Computed values

| crystal | space group | method | G [GPa] | Young's modulus of elasticity [GPa] |
|---|---|---|---|---|
| Na$_{5}$ReO$_{6}$ | C2/m | r²SCAN | 45 | 110 |
| Pb$_{3}$WO$_{6}$ | C2/c | r²SCAN+rVV10 | 17 | 43 |
| Sc$_{3}$InS$_{6}$ | R3 | r²SCAN | 35 | 92 |
| Zr$_{2}$Nb$_{2}$C$_{3}$ | R$\bar{3}$m | r²SCAN | 142 | 352 |
| CaCu$_{4}$In | F$\bar{4}$3m | GGA-PBEsol | 46 | 119 |
| Sc$_{4}$OsPt$_{3}$ | Im$\bar{3}$m | r²SCAN | 47 | 128 |
| Tb$_{2}$SeS$_{2}$ | Pnma | r²SCAN | 46 | 117 |
| Pd$_{5}$Se$_{8}$ | F$\bar{4}$3m | r²SCAN+rVV10 | 13 | 36 |
| Sc2NiGe | P21/m | r²SCAN | 56 | 143 |
| Mg$_{2}$CdZn$_{2}$Se$_{5}$ | Imm2 | r²SCAN+rVV10 | 20 | 54 |
| CuGe$_{2}$As$_{3}$ | Cc | r²SCAN | 43 | 107 |
| HfTi$_{3}$ | P6$_{3}$/mmc | r²SCAN | 53 | 138 |
| zinc-blende SnGe | - | r²SCAN | 36 | 88 |
| AcIn$_{5}$ | P6/mmm | r²SCAN | 26 | 67 |
| NbMn$_{2}$Ni$_{9}$ | P4/mmm | r²SCAN | 100 | 256 |
| Ti4ZnBi2 | I4/mcm | GGA-PBEsol | 42 | 109 |